First-principles data

At the DFT-r2SCAN level, In2Al3N5 (R-3m) (+2.4% biaxial strain in the (0001) plane) shows a volume of 10.4 Å³ per atom. At the DFT-PBE level, TaVS5 (I4mm) (P = 6 GPa) shows a volume of 26.7 Å³ per atom.